{"formula": "Bi3Se2Te2", "sg": "R-3m", "case": "gap: HSE06, wavelength: 215, period: 100, width: 30, height: 150", "xc": "r2SCAN, with independent particles", "film refractive index at 215 nm": 0.65, "extinction coefficient k of the film at 215 nm": 1.57}
{"formula": "Na-Au-Al compound Na4Au3Al", "sg": "R3m", "xc": "r2SCAN meta-GGA", "shear modulus G [GPa]": 5, "modulus of elasticity [GPa]": 15}
{"formula": "Co-Ni-Sn compound CoNi2Sn4", "sg": "C2/m", "xc": "r2SCAN meta-GGA", "cell volume per atom [Å^3/atom]": 18}
{"formula": "Cu2S2SiTe2Zn", "sg": "Fmm2", "xc": "Boltzmann equation in r2SCAN", "relative coherence contribution to the lattice thermal conductivity at room temperature (BTE, r2SCAN) [%]": 1.75, "maximum-to-minimum directional phonon thermal conductivity ratio at room temperature from the r²SCAN functional": 1.3, "smallest principal value of the lattice thermal conductivity tensor at room temperature calculated with the r²SCAN functional [W/mK]": 4.31, "mode-averaged phonon linewidth normalized by frequency at room temperature with the r2SCAN meta-GGA [%]": 2.7, "directionally averaged lattice thermal conductivity κL at room temperature from the r2SCAN phonon BTE [W/mK]": 5.04}
{"formula": "LaNb2Ge2 (lanthanum niobium germanide)", "sg": "I4/mmm", "case": "(001) facet", "xc": "DFT (PBEsol)", "work function [eV]": 2.6}
{"formula": "CaC2O2N2", "sg": "R3c", "xc": "r2SCAN+rVV10", "magnetic moment per atom [μB per atom]": 0.0}
{"formula": "Li5Fe7O12 (lithium iron oxide)", "sg": "C2", "xc": "r2SCAN+U", "magnetic moment per atom [μB per atom]": 0.5}
{"formula": "Bi2O2Te", "sg": "I4/mmm", "xc": "HSE06 hybrid DFT", "calculated Eg [eV]": 0.3}
{"formula": "CaHgO2 (calcium mercury oxide)", "sg": "R-3m", "xc": "r2SCAN meta-GGA", "magnetic moment per atom [μB per atom]": 0.0}
{"formula": "SrZrO3 (strontium zirconium oxide)", "sg": "Pnma", "xc": "PBE0", "magnetic moment per atom [μB per atom]": 0.0}
{"formula": "K2CuAs (potassium copper arsenide)", "sg": "Cmcm", "xc": "r2SCAN+rVV10", "ρ [g/cm³]": 3.32, "decomposition energy (negative if stable) [meV/atom]": -27, "E_coh per atom [eV atom⁻¹]": 2.70}
{"formula": "SnIrTe (tin iridium telluride)", "sg": "P21/c", "xc": "HSE06 hybrid DFT", "calculated Eg [eV]": 0.4}
{"formula": "SnS2 (tin sulfide)", "sg": "Fd-3m", "case": "(111) facet", "expt.": "SnS2 (P-3m1): ionisation energy = 6.44 eV (single crystal, 300 K, slight surface contamination, possible band bending, XPS)", "xc": "r2SCAN+rVV10", "valence band maximum below the vacuum level [eV]": 6.0}
{"formula": "Y-Pd-Au compound Y2Pd5Au5", "sg": "C2/m", "xc": "phonons alone in r2SCAN, at 300 K", "electron MFP at room temperature from r²SCAN [nm]": 17.5}
{"formula": "BaGe5 (barium germanide)", "sg": "Imma", "xc": "r2SCAN meta-GGA", "magnetic moment per atom [μB per atom]": 0.0}
{"formula": "Ta-Ni-Rh compound Ta2NiRh5", "sg": "Pbam", "xc": "revTPSS", "ρ [g/cm³]": 13.97, "Fermi-level density of states [per eV per atom]": 0.65}
{"formula": "Ag-Cd compound Ag3Cd", "sg": "I4/mmm", "xc": "r2SCAN meta-GGA", "cell volume per atom [Å^3/atom]": 18}
{"formula": "SrCu3Sn4O12", "sg": "Im-3", "xc": "Boltzmann equation in r2SCAN+U+rVV10", "average phonon linewidth-to-frequency ratio at room temperature from r2SCAN+U+vdW [%]": 1.02}
{"formula": "Ca3Ga2O6 (calcium gallium oxide)", "sg": "R-3m", "case": "(21-31) facet", "xc": "r2SCAN+rVV10", "remark": "perhaps lowered by a distortion", "surface energy σ [J/m^2]": 1.0}
{"formula": "Zr2PbN (zirconium lead nitride)", "sg": "P63/mmc", "case": "(0001) facet", "xc": "r2SCAN meta-GGA", "work function [eV]": 4.7}
{"formula": "Ca-Cu-Al compound CaCuAl4", "sg": "Cmcm", "case": "(021) facet", "xc": "r2SCAN+rVV10", "work function [eV]": 3.5}
{"formula": "tetragonal Ba2Cu3O6Y", "expt.": "ordered moment = 0.64 μB (single crystal, for Cu, neutron diffraction)", "xc": "r2SCAN+U", "maximum atomic magnetic moment μ_max [μB]": 0.59, "spontaneous magnetization [T]": 0.00, "FM stabilisation energy against the most favourable competing order [meV per magnetic atom]": -173}
{"formula": "ordered Cd0.75Zn0.25Se", "sg": "I-42m", "xc": "HSE06 hybrid DFT", "formation energy per atom [eV atom⁻¹]": -0.8}
{"formula": "C2N4Si", "sg": "Pn-3m", "xc": "r2SCAN meta-GGA", "cell volume per atom [Å^3/atom]": 21}